First-principles data

HSE06 + Boltzmann transport with a constant mean free path run on FeTaP (Pnma, orthorhombic), r2SCAN structure, axes b < a < c (remark: the same calculation in r2SCAN missed its lab check) finished: initial slope dρ_H/dB of the ordinary Hall resistivity for B ∥ a at 295 K (negative if electron-like) = -6.90 ×10⁻¹⁰ m³/C, ordinary R_H (B ∥ b, B → 0, 295 K) = 8.61 ×10⁻¹⁰ m³/C, ordinary weak-field Hall coefficient at 295 K with the field along the c axis (negative for electron-like carriers) = -7.09 ×10⁻¹⁰ m³/C, orientation-averaged normal Hall coefficient at 295 K (low field, negative for n-type conduction) = -1.79 ×10⁻¹⁰ m³/C
HSE06 + Boltzmann transport with a constant relaxation time run on L10 HgPt, r2SCAN structure (remark: the same calculation in r2SCAN missed its lab check on Hall coefficients for a constant mean free path; the mean Hall coefficient's sign depends on the scattering that is assumed) finished: initial slope dρ_H/dB of the ordinary Hall resistivity for B ∥ a at 295 K (negative if electron-like) = -0.434 ×10⁻¹⁰ m³/C, ordinary weak-field Hall coefficient at 295 K with the field along the c axis (negative for electron-like carriers) = 1.23 ×10⁻¹⁰ m³/C, orientation-averaged normal Hall coefficient at 295 K (low field, negative for n-type conduction) = 0.121 ×10⁻¹⁰ m³/C
LAK + Boltzmann transport with a constant mean free path run on Ru2SrGe2 (I4/mmm, tetragonal), r2SCAN structure (remark: the same calculation in r2SCAN missed its lab check; the mean Hall coefficient's sign depends on the scattering that is assumed) finished: initial slope dρ_H/dB of the ordinary Hall resistivity for B ∥ a at 295 K (negative if electron-like) = -8.93 ×10⁻¹⁰ m³/C, ordinary weak-field Hall coefficient at 295 K with the field along the c axis (negative for electron-like carriers) = 7.31 ×10⁻¹⁰ m³/C, orientation-averaged normal Hall coefficient at 295 K (low field, negative for n-type conduction) = -3.52 ×10⁻¹⁰ m³/C
PBEsol + Boltzmann transport with a constant relaxation time run on C15 Pt2La, r2SCAN structure (remark: the same calculation in r2SCAN missed its lab check on Hall coefficients for a constant mean free path) finished: ordinary Hall coefficient for ω_cτ ≪ 1 at 295 K (R_H < 0 for electrons) = 14.7 ×10⁻¹⁰ m³/C
r2SCAN with spin–orbit coupling + Boltzmann transport with a constant relaxation time run on D0c AlPt3, r2SCAN structure (remark: the same calculation in r2SCAN missed its lab check on Hall coefficients for a constant mean free path; the lattice has imaginary phonons at 295 K in one or more functionals; the mean Hall coefficient's sign depends on the scattering that is assumed) finished: initial slope dρ_H/dB of the ordinary Hall resistivity for B ∥ a at 295 K (negative if electron-like) = -0.049 ×10⁻¹⁰ m³/C, ordinary weak-field Hall coefficient at 295 K with the field along the c axis (negative for electron-like carriers) = 2.79 ×10⁻¹⁰ m³/C, orientation-averaged normal Hall coefficient at 295 K (low field, negative for n-type conduction) = 0.897 ×10⁻¹⁰ m³/C
LAK + Boltzmann transport with a constant mean free path run on Pt2LaB (P6222, hexagonal), r2SCAN structure (remark: the same calculation in r2SCAN missed its lab check; a component's sign depends on the scattering that is assumed) finished: initial slope dρ_H/dB of the ordinary Hall resistivity for B ∥ a at 295 K (negative if electron-like) = 1.09 ×10⁻¹⁰ m³/C, ordinary weak-field Hall coefficient at 295 K with the field along the c axis (negative for electron-like carriers) = -19.8 ×10⁻¹⁰ m³/C, orientation-averaged normal Hall coefficient at 295 K (low field, negative for n-type conduction) = -5.87 ×10⁻¹⁰ m³/C
LAK + Boltzmann transport with a constant relaxation time run on BaPtSn3 (I4mm), r2SCAN structure (remark: the same calculation in r2SCAN missed its lab check on Hall coefficients for a constant mean free path) finished: initial slope dρ_H/dB of the ordinary Hall resistivity for B ∥ a at 295 K (negative if electron-like) = 4.14 ×10⁻¹⁰ m³/C, ordinary weak-field Hall coefficient at 295 K with the field along the c axis (negative for electron-like carriers) = 7.27 ×10⁻¹⁰ m³/C, orientation-averaged normal Hall coefficient at 295 K (low field, negative for n-type conduction) = 5.18 ×10⁻¹⁰ m³/C
r2SCAN + Boltzmann transport with a constant mean free path run on Ni7Zr2 (C2/m, monoclinic), r2SCAN structure, axes a < c < b (remark: this method missed its lab check; the bands' parts of the mean Hall coefficient nearly cancel, so unequal scattering could change even its sign) finished: orientation-averaged normal Hall coefficient at 295 K (low field, negative for n-type conduction) = 1.12 ×10⁻¹⁰ m³/C
LAK + Boltzmann transport with a constant mean free path run on NiW2P3 (C2/m, monoclinic), r2SCAN structure, axes b < c < a (remark: the same calculation in r2SCAN missed its lab check) finished: orientation-averaged normal Hall coefficient at 295 K (low field, negative for n-type conduction) = 1.82 ×10⁻¹⁰ m³/C
PBEsol + Boltzmann transport with a constant relaxation time run on Hf2Ag (I4/mmm), r2SCAN structure (remark: the same calculation in r2SCAN missed its lab check on Hall coefficients for a constant mean free path) finished: initial slope dρ_H/dB of the ordinary Hall resistivity for B ∥ a at 295 K (negative if electron-like) = 7.19 ×10⁻¹⁰ m³/C, ordinary weak-field Hall coefficient at 295 K with the field along the c axis (negative for electron-like carriers) = 3.21 ×10⁻¹⁰ m³/C, orientation-averaged normal Hall coefficient at 295 K (low field, negative for n-type conduction) = 5.86 ×10⁻¹⁰ m³/C
PBEsol + Boltzmann transport with a constant mean free path run on NiMoP8 (P-31c, trigonal), r2SCAN structure (remark: the same calculation in r2SCAN missed its lab check; the mean Hall coefficient's sign depends on the scattering that is assumed) finished: initial slope dρ_H/dB of the ordinary Hall resistivity for B ∥ a at 295 K (negative if electron-like) = -16.6 ×10⁻¹⁰ m³/C, ordinary weak-field Hall coefficient at 295 K with the field along the c axis (negative for electron-like carriers) = -11.3 ×10⁻¹⁰ m³/C, orientation-averaged normal Hall coefficient at 295 K (low field, negative for n-type conduction) = -14.8 ×10⁻¹⁰ m³/C
PBEsol + Boltzmann transport with a constant mean free path run on KHg (P-1), r2SCAN structure, axes a < b < c (remark: the same calculation in r2SCAN missed its lab check; a component's sign depends on the scattering that is assumed; so anisotropic that a polycrystal's value can lie far from the mean) finished: orientation-averaged normal Hall coefficient at 295 K (low field, negative for n-type conduction) = -2.95 ×10⁻¹⁰ m³/C